1. Al3AsGa4P6 (space group R3m), biaxially strained by -1% in the (10-10) plane: DFT-HSE06 computed E_gap 1.97 eV